HSE06 hybrid DFT run on monoclinic La2YScO6 in Cm, no. 8 (remark: doubtful: it includes the strain energy of another functional's geometry) finished: energy of mixing ΔE_mix (reference states: LaYO3 and LaScO3, both in space group C2/m) = 46.47 meV/atom
DFT (PBEsol) run on C11b NbSi2, (0 0 1)-oriented surface, 4.1 Å thick film finished: E_vac − EF = 4.38 eV; vs experimental value: NbSi2 (P6222): work function 4.34 eV
DFT (PBEsol) run on CdSnCl4, free-standing 2D crystal finished: ionization potential = 6.86 eV
DFT (PBE) run on W3Ge2Si4, slab cut parallel to the (100) plane, ~12 Å thick ({112} of the parent tetragonal lattice) finished: E_vac − EF = 4.53 eV